Formula	Space group	System	Functional	Lowest zone-center optical phonon frequency (negative if imaginary) [cm^-1]	Average ε∞
CdI2-type MgBr2	P-3m1	-0.5% biaxial strain in the (0001) plane	PBE+D3(BJ)	93.37	3.444